monoclinic HfO2 [P21/c], interstitial Hf, charge -1, spin 1/2, about C1 symmetry, nucleus: Hf with 6 O at 2.11 to 2.50 Å and 3 Hf at 2.61 to 2.84 Å, part of the defect and with the most spin
functional: DD-PBE0 on HSE06 geometries
net spin on the atom (in its Voronoi cell): 0.230 electrons

diamond cubic Si [No. 227], pair made of oxygen in an interstitial position and a vacancy (O_i–V_Si), charge -1, spin 1/2, about C2v symmetry, nucleus: Si with 3 Si at 2.33 to 2.38 Å, with the most spin, mean of 2 alike
functional: HSE06
net spin on the atom (in its Voronoi cell): 0.279 electrons
net s spin on the atom (in its PAW sphere): 0.045 electrons
net p spin on the atom (in its PAW sphere): 0.089 electrons
net d spin on the atom (in its PAW sphere): -0.001 electrons

4H-SiC [No. 186], substitutional copper impurity at the silicon site (Cu_Si), 4H polytype, charge +1, spin 1, on the hexagonal site of Si, about C1 symmetry, nucleus: Si with 4 C at 1.87 to 1.89 Å, 1.87 Å from the atom with the most spin
functional: r2SCAN on HSE06 geometries
net spin on the atom (in its Voronoi cell): 0.007 electrons

beta-Si3N4, substitutional yttrium impurity at the silicon site (Y_Si), charge +1, spin 1, about Cs symmetry, nucleus: Si with 4 N at 1.69 to 1.78 Å, 1.78 Å from the atom with the most spin
functional: PBEsol on HSE06 geometries
net spin on the atom (in its Voronoi cell): 0.002 electrons

alpha-quartz SiO2 [No. 154], pair made of a substitutional phosphorus impurity at the silicon site and a substitutional arsenic impurity at the silicon site (P_Si–As_Si), charge +1, spin 1/2, about C1 symmetry, nucleus: P with 4 O at 1.52 to 1.54 Å, part of the defect, 3.14 Å from the atom with the most spin
functional: r2SCAN on HSE06 geometries
remark: this charge is never the stable one
net spin on the atom (in its Voronoi cell): 0.007 electrons